Task: estimate the HISS result for the (100) surface of MgCoGe (P4/nmm) (5.8 Å film).
Answer: WF 4.12 eV

Task: estimate the HSE06 result for a (110) surface slab of AgAu3Sc2 (thickness ≈ 12 Å, Cu substituted for the outermost Ag).
Answer: WF 4.15 eV

Q: What does r2SCAN+D3(BJ)-ATM give for a sheet of NbWS2Te2 (Cm) (2 layers) (remark: doubtful)?
A: The WF is 5.09 eV.

Q: What does SCAN+rVV10 give for the SiTaV(001) surface (Pnma) (slab thickness = 15.7 Å)?
A: The WF is 4.46 eV.